Calculated properties

r2SCAN predicts that Cu2O5P [Pnnm] has a mean electron effective mass of 4.30 electron masses.
r2SCAN gives YCuAgAl [F-43m] a volume of 18.2 Å³ per atom.
r2SCAN gives zinc bichromate (ZnCr2O7) [P21] (remark: elastically unstable) an elastic constant (C46) of 0.2 GPa.
r2SCAN gives InZn2Au2 [I4/mmm] a unscreened plasma energy of free electrons of 7.13 eV, a least unscreened plasma energy over polarisations of 6.28 eV, a lowest plasmon of 9.43 eV, a plasmonic quality −ε1/ε2 at 633 nm of 0.92, a sunlight absorbed by an opaque piece of 22 % and a daylight through a 10 nm film of 19 %.
r2SCAN+rVV10 gives K3AlBr6 [Cmc21] a formation energy of -1.66 eV per atom.
r2SCAN gives Ti2NbZn3 [P4/mmm] a mean Bader charge (Ti) of 1.02 e, a mean Bader charge (Nb) of 0.58 e and a mean Bader charge (Zn) of -0.87 e.
r2SCAN shifted to the HSE06 gap+SOC predicts that Tl2Pb2Se3 [C2/m] has a refractive index at 589 nm (at 23° from a) of 4.62, a refractive index at 589 nm (along b) of 4.63 and a refractive index at 589 nm (at 19° from c) of 4.91.
r2SCAN predicts that Ti8Se3 [C2/m] has a mean Bader charge (Ti) of 0.60 e and a mean Bader charge (Se) of -1.60 e.